[r2SCAN+rVV10] cubic LaB6(111) on top of rocksaline MgMoN2(0001): shortest distance across = 2.28 Å, interface dipole = 0.486 eV
[r2SCAN+rVV10] R-3m RbNdO2(10-14) on I-4 Cu2ZnSnS4(001): shortest distance across = 1.95 Å
[r2SCAN+rVV10] antifluorite Ir2P(110) on top of double perovskite Ca3WO6(010): shortest distance across = 1.98 Å, interface dipole = 1.09 eV
[r2SCAN+rVV10] α-Ga(111) on top of phase III KNO3(11-20), lattice match 2: shortest distance across = 2.10 Å, interface dipole = 1.27 eV
[r2SCAN+rVV10] hexagonal MoN(10-10) on top of γ-Bi2MoO6(110): shortest distance across = 2.01 Å, interface dipole = 0.470 eV
[r2SCAN+rVV10] hexagonal FeSn(10-10) on top of rhombohedral SrCN2(11-20): shortest distance across = 2.00 Å, interface dipole = 2.01 eV
[r2SCAN+rVV10] Fm-3m Fe3Si(111) on P63/m Si3N4(0001), fit 2: shortest distance across = 1.87 Å, interface dipole = -1.09 eV
[r2SCAN+rVV10] trigonal GeO2(10-10) on top of aragonite-type NdBO3(011): shortest distance across = 1.84 Å
[r2SCAN+rVV10] fluorite-type PtIn2(110) on top of monoclinic Cu2SiS3(010): shortest distance across = 2.38 Å, interface dipole = -0.497 eV
[r2SCAN+rVV10] P63/mmc Al5C3N(0001) on Fd-3m Si(111): shortest distance across = 1.97 Å
[r2SCAN+rVV10] hexagonal AuSn(0001) on top of chalcopyrite AgGaTe2(101): shortest distance across = 2.42 Å, interface dipole = -0.642 eV
[r2SCAN+rVV10] Pm-3m TmAu(110) on F-43m AlSb(110): shortest distance across = 2.57 Å, interface dipole = -0.839 eV
[r2SCAN+rVV10] orthorhombic IrSi(011) on top of hexagonal BeO(10-10): shortest distance across = 1.77 Å, interface dipole = 0.995 eV
[r2SCAN+rVV10] rock-salt LaBi(100) on top of orthorhombic Ba5Sb4(100): shortest distance across = 3.12 Å, interface dipole = -0.348 eV
[r2SCAN+rVV10] Fd-3m YPt2(110) on F-43m BN(110): shortest distance across = 2.08 Å, interface dipole = -0.418 eV
[r2SCAN+rVV10] hexagonal Pr(0001) on top of orthorhombic CaBr2(010): shortest distance across = 3.08 Å, interface dipole = -0.503 eV